At the r2SCAN+U level, PbFe(SeO4)2 (C2/m) shows a largest spin magnetic moment in an atom-centered sphere of 3.44 μ_B. According to r2SCAN, FeRh6Ga5 (Cmmm) has a largest spin magnetic moment in an atom-centered sphere of 3.38 μ_B.